DFT-r2SCAN predicts that Zr$_2$CuAs$_3$ (P-4m2) has an optical reflectivity R at 450 nm of 38 %, an optical reflectivity R at 550 nm of 48 %, an optical reflectivity R at 633 nm of 51 % and an optical reflectivity R at 650 nm of 52 %. DFT-r2SCAN gives PdPt$_2$Ga$_2$ (R-3m) an optical reflectivity R at 450 nm of 40 %, an optical reflectivity R at 550 nm of 57 %, an optical reflectivity R at 633 nm of 63 % and an optical reflectivity R at 650 nm of 64 %. DFT-r2SCAN gives Ta$_2$W (Cmcm) an optical reflectivity R at 450 nm of 49 %, an optical reflectivity R at 550 nm of 51 %, an optical reflectivity R at 633 nm of 53 % and an optical reflectivity R at 650 nm of 54 %. DFT-r2SCAN gives Mg$_2$Au$_4$Sn (C2/m) an optical reflectivity R at 450 nm of 77 %, an optical reflectivity R at 550 nm of 78 %, an optical reflectivity R at 633 nm of 78 % and an optical reflectivity R at 650 nm of 78 %. DFT-r2SCAN gives ScHfPd$_4$Si$_2$ (Amm2) an optical reflectivity R at 450 nm of 51 %, an optical reflectivity R at 550 nm of 49 %, an optical reflectivity R at 633 nm of 49 % and an optical reflectivity R at 650 nm of 51 %. DFT-r2SCAN gives RhPt8 (I4/mmm) an optical reflectivity R at 450 nm of 70 %, an optical reflectivity R at 550 nm of 75 %, an optical reflectivity R at 633 nm of 76 % and an optical reflectivity R at 650 nm of 76 %. DFT-r2SCAN gives SrAuIn$_2$ (Cmcm) an optical reflectivity R at 450 nm of 61 %, an optical reflectivity R at 550 nm of 58 %, an optical reflectivity R at 633 nm of 55 % and an optical reflectivity R at 650 nm of 55 %. DFT-r2SCAN gives Sr$_2$RhAg$_2$ (C2/m) an optical reflectivity R at 450 nm of 48 %, an optical reflectivity R at 550 nm of 49 %, an optical reflectivity R at 633 nm of 50 % and an optical reflectivity R at 650 nm of 50 %.